Computed values

| formula | space group | case | method | remark | electron effective mass [m₀] | expt. |
|---|---|---|---|---|---|---|
| Ga₂AlAs₂Sb | P3m1, no. 156 | - | r2SCAN meta-GGA | doubtful: the gap is so narrow that the bands may be inverted | 0.06 | - |
| YSc₄InN₆ | C2/m, no. 12 | biaxial ε∥ = +2.4%, (001) plane | r2SCAN meta-GGA | doubtful | 0.37 | - |
| Zn₅S₃SeTe | Imm2, no. 44 | - | rSCAN | - | 0.16 | - |
| Bi₄O₄Cl₃Br | Amm2, no. 38 | biaxial ε∥ = -1.5%, (001) plane | vdW-DF2 | - | 0.39 | - |
| Sn₂BiNbO₆ | Amm2, no. 38 | - | mBJ | doubtful | 0.80 | - |
| Zr3Ge3N8 | C2 | +1% biaxial strain in the (100) plane | DFT-LDA | - | 0.63 | - |
| cubic SrTiO₃ | Pm3̄m, no. 221 | - | DFT (PBEsol) | - | 0.55 | electron mass 1.3 m_e (density-of-states, degenerate n-type, Schottky barrier tunnelling) |
| HfZrTi2O8 | C222 | +2% biaxial strain in the (100) plane | DFT (PBE) | doubtful | 0.86 | - |
| SrAg₂ZrSe₄ | Cmm2, no. 35 | - | DFT (PBE) | - | 0.35 | - |
| Sc₂GaN₃ | Cm, no. 8 | - | DFT (PBEsol) | - | 0.62 | - |
| SiPCl | P1, no. 1 | uniaxial strain ∥ [001]: -1.6% | r²SCAN+D3(BJ) | doubtful | 0.88 | - |
| ScSi₂NbO₈ | I4̄m2, no. 119 | - | DFT (PBE) | - | 2.03 | - |
| cubic BaTiO3 | Pm-3m | -2% uniaxial strain along [001] | revPBE | - | 0.58 | unstrained BaTiO3 (P4mm): electron mass 6.5 m_e |
| W₃MoTe₈ | P6̄m2, no. 187 | ε = +2.4% along [112̄0], all other strain components zero | DFT (PBE) | - | 0.76 | - |
| RbBe₂BO₃F₂ | R32, no. 155 | biaxial ε∥ = -1.2%, (0001) plane | DFT (PBEsol) | - | 0.54 | - |
| InSc2GaN4 | I-4m2 | +4.5% shear strain between [100] and [001] | DFT (PBE) | - | 0.26 | - |
| WMo₃S₃Te₅ | Pm, no. 6 | biaxial ε∥ = +1.6%, (001) plane | r2SCAN meta-GGA | - | 0.64 | - |
| Li₂VNbO₆ | R3, no. 146 | - | DFT-LDA | doubtful | 2.21 | - |
| Sc3GaAlN5 | I4mm | -0.75% biaxial strain in the (001) plane | DFT (PBEsol) | doubtful: the gap is so narrow that the bands may be inverted | 0.19 | - |
| LiYPCl | R3m, no. 160 | biaxial ε∥ = +1.5%, (0001) plane | r²SCAN+rVV10 | - | 0.84 | - |
| GeSi₂N₄ | Imma, no. 74 | biaxial ε∥ = -1.6%, (001) plane | DFT (PBEsol) | - | 0.32 | - |
| YAlN2 | P3m1 | -2.4% biaxial strain in the (0001) plane | DFT (PBE) | - | 0.34 | - |
| K₂Au₄CdS₄ | Ibam, no. 72 | - | DFT (PBE) | doubtful | 0.58 | - |
| CdZn₃Te₄ | P3m1, no. 156 | - | DFT-LDA | - | 0.07 | - |